r2SCAN run on NiRh4Ir [Cmc2_1, orthorhombic], 193Ir Mössbauer spectrum finished: quadrupole splitting (Ir) = 0.46 mm/s, field gradient Vzz (Ir) = 2.68 ×10²¹ V/m², field gradient's asymmetry (Ir) = 0.89
r²SCAN with spin–orbit coupling run on Ge3TeSe2 [P3m1, trigonal] (remark: The undoped crystal's own electrons and holes change the coefficient by 10 μV/K or more up to 10¹⁸ per cm³ at 600 K and up to 10¹⁹ at 900 K, and the second set's often at heavier doping and lower temperature too. Those values, of which some even have their sign reversed, hang on the gap, and on giving electrons and holes the same relaxation time. r2SCAN usually makes a gap too narrow. HSE06 gives these bands a gap of 0.55 eV) finished: undoped Seebeck coefficient (a, 900 K) = 11 μV/K